Simulation summary

Q: What does GGA-PBEsol give for trigonal RuCoCu [P-3m1]?
A: The volume is 11.9 Å³/atom.

Task: estimate the r2SCAN+SOC result for monoclinic Ta<sub>4</sub>Nb<sub>2</sub>Si<sub>2</sub>C<sub>7</sub>P [Pm] (close dopant pair) (remark: doubtful: it includes the strain energy of another functional's geometry).
Answer: interaction energy of the pair (negative for attraction) -3.438 eV

Task: estimate the HSEsol result for W3Mo [C2/m].
Answer: density of states within about 0.4 eV of the Fermi level 0.364 states/eV per atom

Q: What does HISS give for a germanium dopant on a phosphorus site (site 2 of 4) in a sheet of SiP<sub>2</sub> (1/32 substitution)?
A: The electron affinity is 4.96 eV.

Q: What does r2SCAN+rVV10 give for a gold dopant on a platinum site in L12 Fe<sub>3</sub>Pt [Pm-3m] (1/8 substitution)?
A: The substitution energy is 0.96 eV.

Task: estimate the GW (G₀W₀@r2SCAN) result for a neutral selenium-site vacancy (next to 3 Ba, 2 Pb and 1 Sr) in monoclinic Ba<sub>2</sub>SrPbSe<sub>4</sub> [P2/m] (32-atom supercell) (remark: doubtful).
Answer: computed widest gap near the Fermi level 1.943 eV

Task: estimate the GGA-PBEsol result for Co substituting for Cu in Cu2ZnGeTe4 [I-42m] (1 in 8) (remark: doubtful: the moment doesn't fit the electron count, so bands are partly filled on this k-mesh).
Answer: computed gap between filled and empty levels 0.000 eV

Task: estimate the r2SCAN+SOC result for the (100) tetragonal TiZnBi surface [I4/mmm] (thickness t = 12.5 Å).
Answer: computed band gap 0.00 eV